Calculated properties

DD-PBE0 on HSE06 geometries predicts that a Sn–O defect pair (Sn_Hf–O_i) in monoclinic HfO2 (P2_1/c, monoclinic) (defect charge +1, electron spin 1/2, point symmetry ~C1) has a total spin population on the Hf atoms of -0.02 electrons, a total spin population on the O atoms of 1.02 electrons and a total spin population on the Sn atoms of 0.00 electrons.